Simulation summary

formula; symmetry; case; functional; remark; result
hydroxylated α-Al2O3(0001), with 15.3 bridging OH per nm²; -; "F atom (in a molecule with no bond to the surface; bonded to Cl) of intact adsorbed ClF3, coverage 0.73 per nm²"; r2SCAN on r2SCAN+rVV10 geometries; -; ground-state q_Bader(F) -0.41 e
pristine (001) facet of m-HfO2; -; "F atom (in ClF; bonded to Cl) of reacted ClF3 (split into ClF (on O) and 2 × F (on Hf)), coverage 0.95 × 10¹⁴ cm⁻²"; r2SCAN on r2SCAN+rVV10 geometries; "the surface is metastable, as it has a lower form; other products may be lower"; ground-state q_Bader(F) -0.45 e
hydroxylated cubic bixbyite In2O3(111) (3.4 bridging OH/nm²); -; "F atom (in F5W; bonded to W, and to In of the surface; one of 2 alike) of the adsorbed product of the step O-H* + WF6 → O-WF5* + HF, coverage 0.56 × 10¹⁴ cm⁻²"; r2SCAN on r2SCAN+rVV10 geometries; the product may have lower forms; "ground-state q_Bader(F) -0.68 e; net Bader charge of the core-ionized fluorine atom, core-hole charge included 0.00 e; core-hole-induced increase in the adsorbate's Bader electron count (overestimates CT) 0.21"
trigonal C1 W2; P-31m, #162; V_C–F complex, energetically preferred site on the carbon sublattice, fluorine adjacent to 6 W and 1 C; DFT (r2SCAN); -; "F Bader charge -0.84 e; Bader atomic volume of fluorine 9.1 Å3"
Hf0.5Zr0.5O2 (orthorhombic) between TiN(111) contacts; -; "added F atom (bonded to 2 Ti at 2.16 to 2.23 Å and 2 Hf at 2.35 to 2.37 Å; 1.4 Å outside the electrode's outer plane that the polarization points away from) at F on O's site (1.4 Å outside the electrode's outer plane that the polarization points away from) in a stack"; DFT (r2SCAN); "one small model of the interface; atoms move off their sites; the stack's own moments are left out"; q_Bader(F) in the ground state -0.86 e
Si(111), with one CH3 on each top Si atom; -; "F atom (in ClF, which has no bond to the surface; bonded to Cl) of reacted ClF3 (split into ClF (with no bond to the surface), CH3F (with CH3 from the slab, with no bond to the surface) and F (on Si)), coverage 0.87 per nm²"; r2SCAN on r2SCAN+rVV10 geometries; other products may be lower; ground-state q_Bader(F) -0.44 e
cubic Y2O3; Ia-3, #206; F–F defect pair (F_O–F_O), charge 0, atom: F with 4 Y at 2.28 to 2.56 Å, 1 F at 2.48 Å and 3 O at 2.77 to 2.88 Å, part of the defect; DFT (r2SCAN); -; F Bader charge q (ground state) -0.85 e
(110) surface of tungsten with a 2×1 superstructure of oxygen in threefold hollows at half-monolayer coverage; -; "F atom (in F5Mo; bonded to Mo; F-Mo 1.85 Å; one of 2 alike) of reacted MoF6 (split into F5Mo (on O and W) and F (on W)), coverage 0.88 × 10¹⁴ cm⁻²"; r2SCAN on r2SCAN+rVV10 geometries; other products may be lower; "ground-state q_Bader(F) -0.57 e; net Bader charge of the core-ionized fluorine atom, core-hole charge included 0.03 e; core-hole-induced increase in the adsorbate's Bader electron count (overestimates CT) 0.83"